Task: estimate the harmonic transition-state theory on r²SCAN+rVV10//rev-vdW-DF2 result for the reaction SiH3OC(CH3)(CHC(CH3)(O))* → SiH2OC(CH3)(CHC(CH3)(O))* + H* on Sc/Si-terminated ScSi(010) (axes c < a < b) (remark: the same calculation in rev-vdW-DF2 missed its lab check on barriers; the program warned about an electronic state; it probably has a faster way to split).
Answer: log10 of the reverse rate constant in s⁻¹ at 300 °C, per site at unit coverages 7.6

Task: estimate the r²SCAN ΔSCF result for the Cl-F pair (Cl<sub>C</sub>–F<sub>i</sub>) in 4H-carborundum (No. 186) (4H polytype, charge 0, on the C site with 4 Si at 1.88 to 1.90 Å, atom: F with 3 Si at 1.75 to 2.11 Å and 1 Cl at 2.19 Å, part of the defect) (remark: such values missed their lab check, which had only other elements).
Answer: F 1s binding energy minus that of fluorine substituting for carbon in charge state +1 -2.20 eV, initial-state term of ΔE<sub>B</sub>(F 1s) (reference: F on the C site, defect charge +1) -2.21 eV and final-state component of the F 1s CLS (vs. F_C with q = +1) 0.01 eV

Task: estimate the PBEsol on HSE06 geometries result for Zn incorporated on the Si sublattice (Zn<sub>Si</sub>) in β-trisilicon tetranitride (charge 0, spin 1, about Cs symmetry, nucleus: N with 2 Si at 1.66 to 1.67 Å and 1 Zn at 1.89 Å, 3.17 Å from the atom with the most spin, mean of 2 alike).
Answer: ¹⁴N Fermi contact hyperfine constant 1.40 MHz, ¹⁴N anisotropic hyperfine constant b (A∥ = a + 2b) 1.38 MHz, ¹⁴N nuclear quadrupole coupling constant -1.28 MHz and net spin within the atom's Voronoi cell 0.076 electrons

Q: What does r2SCAN meta-GGA give for glide on (111) with slip vector 1/2[1-10] in cubic carbon (C) (No. 227) (slip between the closely spaced atomic planes (glide set))?
A: The slip vector magnitude is 2.517 Å.